DFT results

We ran DFT (LDA) on zinc at the platinum position (site 1 of 4) in intermetallic WPt9In2 in P4/mmm (dopant: Zn, 11.1%) and found that its average DOS within approximately ±0.4 eV of the Fermi level is 0.662 states/eV per atom.
We ran PET-OMAD-S (machine-learned potential) on a neutral Si vacancy in TaRuSi in Pnma (24-atom cell, from the pure elements) and found that its formation energy is 4.1 eV.
When indium germanide (In5Ge) in Cmmm is calculated with MACE-MPA-0 (machine-learned potential), the average volume per atom is 26 Å^3/atom.
We ran DFT-r2SCAN on neutral platinum on the hafnium site in intermetallic Hf2Pt9Bi in P4/mmm (24 atoms per supercell) and found that its average DOS within approximately ±0.4 eV of the Fermi level is 0.562 states/eV per atom.
We ran DFT-HSE06 on intermetallic LaIr2In2 in I4/mmm and found that its calculated energy band gap is 0.0 eV.
We ran SevenNet-0 (machine-learned potential) on aluminum at the zinc position in intermetallic CaZn in R-3m (site fraction 1/14) and found that its substitution energy E_sub is 0.0 eV.
When hafnium zirconium niobium nitride (HfZr4NbN6) in P3m1 is calculated with TM, the average DOS within approximately ±0.4 eV of the Fermi level is 0.345 states/eV per atom.
We ran vdW-DF2 on selenium at the sulfur position (site 2 of 10) in silver zinc indium sulfide (AgZn3InS5) in P1 (site fraction 1/20) (remark: doubtful: it includes the strain energy of another functional's geometry) and found that its substitution energy E_sub is 0.5 eV.
When a (100)-oriented surface of hafnium niobium silicide (HfNb2Si2) in P4/mbm (10.2 Å slab) is calculated with DFT-HSE06 (remark: doubtful: it includes the strain energy of another functional's geometry), the surface energy is 2.9 J/m².
We ran DFT (LDA) on SnGe5 in Cmc21 (remark: doubtful: it includes the strain energy of another functional's geometry) and found that its ΔEf is 0.0 eV/atom.
We ran DFT-HSE06 on the (110) surface of Zr4TiN5 in I4/m (10.0 Å film) (remark: doubtful: it includes the strain energy of another functional's geometry) and found that its surface energy is 2.3 J/m².
When an Al3Cu2CoZrHf2(010) slab in Amm2 (5.6 Å slab) is calculated with HSE12s, the average DOS within approximately ±0.2 eV of the Fermi level is 0.556 states/eV per atom.
We ran DFT-HSE06 on MgLa4Zn3 in Pmmm and found that its average DOS within approximately ±0.4 eV of the Fermi level is 0.830 states/eV per atom.
When Bi substituting for Ti in L12 TiCo3 in Pm-3m (1 in 8) is calculated with DFT-r2SCAN (remark: doubtful), the length of lattice vector a is 3.619 Å, the mean dopant-site bond length (CN = 12) is 2.644 Å and the volumetric strain based on volume per atom is 2.767 %.
When sulfur at the phosphorus position (4-fold site) in strontium manganese platinum phosphide (Sr2MnPt7P3) in F222 (site fraction 1/6) is calculated with r²SCAN+rVV10 (remark: doubtful: it includes the strain energy of another functional's geometry), the substitution energy E_sub is -0.2 eV.
We ran AM05 on LaNi2In in Pmma and found that its average DOS within approximately ±0.4 eV of the Fermi level is 0.682 states/eV per atom.
We ran DFT-PBEsol on phosphorus at the selenium position in Cu3AsSe4 in P-43m (site fraction 1/16) and found that its average DOS within approximately ±0.4 eV of the Fermi level is 0.474 states/eV per atom.
When the (110) surface of Zr4TiIn5 in P4/mmm (8.7 Å film) is calculated with r²SCAN+SOC, the vacuum work function is 3.9 eV.
We ran DFT-r2SCAN on neutral carbon on the silicon site (site 1 of 2) in MoSi2C3 in P63mc (48-atom supercell, referenced to the pure elements) and found that its formation energy is 4.1 eV.
When YPt4Ge in Pmma is calculated with DFT-PBEsol, the calculated energy band gap is 0.0 eV.
We ran PBE0 on a neutral Si vacancy in MgZrSi2O7 in C2 (33-atom cell) (remark: doubtful) and found that its calculated largest spacing between adjacent energy levels near the Fermi level is 3.270 eV.
When iridium at the bismuth position in tetradymite-type Bi2Te2Se in R-3m (site fraction 1/14) is calculated with rVV10, the substitution energy E_sub is 1.2 eV.
When calcium lead bromide (Ca2PbBr6) in C2/m is calculated with vdW-DF3-opt2, the calculated energy band gap is 3.3 eV.
When a KHI2(100) slab in I4/mcm (3.9 Å slab) is calculated with PET-OMat-S (machine-learned potential), the surface energy is 0.1 J/m².